Crystal & Case & Method & Remark & Length of the Ir–O bond [angstrom] & Lower end of the Ir–Ir bond-length range [angstrom] & Longest Ir-Ir bond distance [angstrom] & Ir–Ga bond length to the adsorbate [angstrom] \\
\hline
Ir(111) with a quarter monolayer of O adsorbed at fcc hollows in a (2×2) pattern & surface Ir atom (bonded to O and 9 Ir, and to Ga of the adsorbate; 1.2 Å below the adsorbate-free surface's top heavy atom; one of 2 alike) beside reacted GaCl3 (split into Cl2Ga (on Ir) and Cl (on Ir)), areal coverage of 0.98 per square nanometer & r2SCAN+rVV10 & other products may be lower & 2.07 & 2.64 & 2.85 & 2.49 \\